Computed values

At the DFT (r2SCAN) level, trigonal SrY3Al8 (P3m1) shows a resistivity times mean free path along worst axis of 18.4 ×10⁻¹⁶ Ω m².
According to DFT (r2SCAN), tetragonal Rh3AgZn4 (P4/mmm) has a resistivity times mean free path along worst axis of 21.5 ×10⁻¹⁶ Ω m².